formula, system, theory, remark, result
gaseous Mo(O2CH)2, name: bis(formato)molybdenum, G0W0@ωB97X-D3(BJ)//ωB97X-D3(BJ), not checked against measurements, "IE of occupied level 13, numbered from the top with degenerate levels merged 17.4 eV; IE of occupied level 14, numbered from the top with degenerate levels merged 20.7 eV; IE of occupied level 15, numbered from the top with degenerate levels merged 30.9 eV; IE of occupied level 16, numbered from the top with degenerate levels merged 33.9 eV"
gaseous BH3(py), name: trihydrido(pyridine)boron, G0W0@ωB97X-D3(BJ)//ωB97X-D3(BJ), -, "IE of occupied level 13, numbered from the top with degenerate levels merged 19.2 eV"
gaseous n-C4F9, name: nonafluorobutyl radical, G0W0@ωB97X-D3(BJ)//ωB97X-D3(BJ), not checked against measurements, "IE of occupied level 13, numbered from the top with degenerate levels merged 19.8 eV; IE of occupied level 14, numbered from the top with degenerate levels merged 20.4 eV; IE of occupied level 15, numbered from the top with degenerate levels merged 20.8 eV; IE of occupied level 16, numbered from the top with degenerate levels merged 21.5 eV; IE of occupied level 17, numbered from the top with degenerate levels merged 21.7 eV; IE of occupied level 18, numbered from the top with degenerate levels merged 22.9 eV"
gaseous Sb(SH)2, name: bis(sulfanyl)antimony, G0W0@ωB97X-D3(BJ)//ωB97X-D3(BJ), not checked against measurements, "IE of occupied level 13, numbered from the top with degenerate levels merged 23.0 eV"
gaseous RuF3Cl, name: chlorotrifluororuthenium, G0W0@ωB97X-D3(BJ)//ωB97X-D3(BJ), not checked against measurements; a ground state's spin is unsure, "IE of occupied level 13, numbered from the top with degenerate levels merged 15.3 eV; IE of occupied level 14, numbered from the top with degenerate levels merged 15.7 eV; IE of occupied level 15, numbered from the top with degenerate levels merged 15.9 eV; IE of occupied level 16, numbered from the top with degenerate levels merged 16.3 eV; IE of occupied level 17, numbered from the top with degenerate levels merged 16.5 eV; IE of occupied level 18, numbered from the top with degenerate levels merged 17.1 eV"
gaseous Ti(OMe)4(AsH3), name: (arsine)tetramethoxotitanium, G0W0@ωB97X-D3(BJ)//ωB97X-D3(BJ), not checked against measurements, "IE of occupied level 13, numbered from the top with degenerate levels merged 29.9 eV"
gaseous CoCl2(PH3), name: dichloro(phosphine)cobalt, G0W0@ωB97X-D3(BJ)//ωB97X-D3(BJ), not checked against measurements, "IE of occupied level 13, numbered from the top with degenerate levels merged 12.3 eV; IE of occupied level 14, numbered from the top with degenerate levels merged 12.7 eV; IE of occupied level 15, numbered from the top with degenerate levels merged 13.0 eV; IE of occupied level 16, numbered from the top with degenerate levels merged 13.6 eV; IE of occupied level 17, numbered from the top with degenerate levels merged 14.0 eV; IE of occupied level 18, numbered from the top with degenerate levels merged 14.3 eV"
gaseous MoCl5(OH), name: pentachloro(hydroxo)molybdenum, G0W0@ωB97X-D3(BJ)//ωB97X-D3(BJ), not checked against measurements, "IE of occupied level 13, numbered from the top with degenerate levels merged 15.4 eV; IE of occupied level 14, numbered from the top with degenerate levels merged 19.0 eV; IE of occupied level 15, numbered from the top with degenerate levels merged 24.7 eV; IE of occupied level 16, numbered from the top with degenerate levels merged 25.1 eV; IE of occupied level 17, numbered from the top with degenerate levels merged 25.6 eV; IE of occupied level 18, numbered from the top with degenerate levels merged 32.0 eV"